DFT results

Task: estimate the PBE result for a neutral germanium antisite on the silicon site (site 9 of 9) in Ge₃N₁₆Si₉ in P1 (28 atoms per supercell).
Answer: average outward displacement of the defect's nearest neighbors 0.084 angstrom and greatest distance moved by any host atom 0.095 angstrom

Q: What does PBEsol give for a neutral Mg vacancy in MgTa2O6 in P42/mnm (36-atom cell)?
A: The average outward displacement of the defect's nearest neighbors is 0.093 angstrom and the greatest distance moved by any host atom is 0.137 angstrom.

Q: What does PBE give for a neutral phosphorus-site vacancy in As₂Ga₃P in P3m1 (24 atoms per supercell)?
A: The average outward displacement of the defect's nearest neighbors is -0.128 angstrom and the greatest distance moved by any host atom is 0.559 angstrom.

Task: estimate the PBEsol result for a neutral oxygen-site vacancy (site 7 of 8) in Al₂O₈TaV in Cm (36 atoms per supercell).
Answer: average outward displacement of the defect's nearest neighbors 0.306 angstrom and greatest distance moved by any host atom 0.306 angstrom

Q: What does PBE give for a neutral sulfur-site vacancy (next to 1 Cd and 3 Zn) in CdS₂Zn in P3m1 (36 atoms per supercell)?
A: The average outward displacement of the defect's nearest neighbors is -0.025 angstrom and the greatest distance moved by any host atom is 0.924 angstrom.

Task: estimate the PBEsol result for a neutral lithium-site vacancy in I₂Li₄Se₂Sr in P4/mmm (36 atoms per supercell).
Answer: average outward displacement of the defect's nearest neighbors 0.751 angstrom and greatest distance moved by any host atom 0.904 angstrom

Q: What does r2SCAN give for a neutral ruthenium-site vacancy in MoRu₃ in P6₃/mmc (24 atoms per supercell)?
A: The average outward displacement of the defect's nearest neighbors is -0.012 angstrom and the greatest distance moved by any host atom is 0.050 angstrom.

Task: estimate the PBE result for a neutral magnesium-site vacancy in MgO₂Zn in P3m1 (biaxial ε∥ = -1% on (0001), 36 atoms/cell).
Answer: average outward displacement of the defect's nearest neighbors 0.225 angstrom and greatest distance moved by any host atom 0.261 angstrom

Q: What does PBEsol give for a neutral antimony antisite on the gold site (next to 5 In and 3 Sb) in Au₂In₃Sb in R3m (biaxial ε∥ = +2%, (0001) plane in the ordered lattice's basis, cell size 24 atoms)?
A: The average outward displacement of the defect's nearest neighbors is 0.150 angstrom and the greatest distance moved by any host atom is 0.181 angstrom.

Task: estimate the PBE result for a neutral scandium-site vacancy in rock salt scandium monosulfide in Fm-3m (32 atoms per supercell).
Answer: average outward displacement of the defect's nearest neighbors -0.009 angstrom and greatest distance moved by any host atom 0.010 angstrom

Q: What does PBEsol give for a neutral germanium antisite on the palladium site (site 1 of 2) in GeNiPdSi in Pm (32 atoms per supercell)?
A: The average outward displacement of the defect's nearest neighbors is 0.059 angstrom and the greatest distance moved by any host atom is 0.198 angstrom.

Task: estimate the r2SCAN result for a neutral gallium-site vacancy (site 2 of 3) in AlGa₃O₆ in R3 (40 atoms per supercell).
Answer: average outward displacement of the defect's nearest neighbors 0.148 angstrom and greatest distance moved by any host atom 0.335 angstrom

Task: estimate the PBEsol result for a neutral nitrogen-site vacancy in AlNTi₂ in Cmcm (biaxial ε∥ = -0.5%, (10-10) plane in the ordered lattice's basis, cell size 32 atoms).
Answer: average outward displacement of the defect's nearest neighbors 0.052 angstrom and greatest distance moved by any host atom 0.063 angstrom

Q: What does r2SCAN give for a neutral gold antisite on the tin site (site 2 of 2) in AuPtSn₈ in C2 (30 atoms per supercell)?
A: The average outward displacement of the defect's nearest neighbors is -0.016 angstrom and the greatest distance moved by any host atom is 0.237 angstrom.

Task: estimate the r2SCAN result for a neutral vanadium-site vacancy in vanadium aluminum carbide MAX phase (32 atoms per supercell).
Answer: average outward displacement of the defect's nearest neighbors 0.004 angstrom and greatest distance moved by any host atom 0.056 angstrom

Q: What does PBE give for a neutral O vacancy (site 2 of 3) in PbRe2O6 in R-3m (27-atom cell)?
A: The average outward displacement of the defect's nearest neighbors is 0.034 angstrom and the greatest distance moved by any host atom is 0.815 angstrom.